Simulation summary

ordered Ga0.5Al0.5N(11-20) (P3m1, No. 156), 4.7 Å thin film / GGA-PBEsol / surface energy σ 2.2 J/m²